Computed values

* TaV5Rh2 (space group P-4m2, no. 115), neutral point defect Ta_Rh, calculated in a cell of 32 atoms: BEEF-vdW density of states within about 0.4 eV of the Fermi energy 0.983 states/eV per atom
* OsCd2C6N6 (space group P-31m), neutral Cd vacancy, 30-atom cell, from the pure elements: DFT-PBEsol ΔE_f 5.2 eV
* Sn2GeS3Se3 (space group P3m1, no. 156), point defect Br_S (site 2 of 3), 1 in every 12 substituted: r2SCAN+D3(BJ) a-axis length 3.679 Å, cell parameter along the c axis 18.31 Å, average distance from the dopant site to its 3 nearest neighbors 2.854 Å, ΔV_atom/V_atom 1.059 %
* Ti3Ir2Sn3 (space group P-62m, no. 189), point defect Hf_Ti, 1 in every 9 substituted: HISS (remark: doubtful: the cell isn't fully relaxed) density of states within about 0.4 eV of the Fermi energy 0.495 states/eV per atom